[rVV10] C17H15NO4 (P1) (remark: doubtful: the result may have an error that comes from the set-up or the analysis): first-shell C bond distance (max.) = 1.518 Å
[r2SCAN] Sc4CSeS2 (P-1, No. 2), +1.2% (001) biaxial strain: first-shell C bond distance (max.) = 2.417 Å, ε_zz (z normal to the (001) plane) = -0.774 %
[r2SCAN+D3(BJ)] C10H12O8 (P-1, No. 2), at p = 1.5 GPa: first-shell C bond distance (max.) = 1.494 Å, volumetric strain = -8.492 %
[HSE06+D3] C4H12Si (Pnma), at 8 GPa: first-shell C bond distance (max.) = 1.085 Å, volumetric strain = -29.97 %
[HSE06+D3] CH5NO2 (Pc), at 2 GPa: first-shell C bond distance (max.) = 1.102 Å, volumetric strain = -8.784 %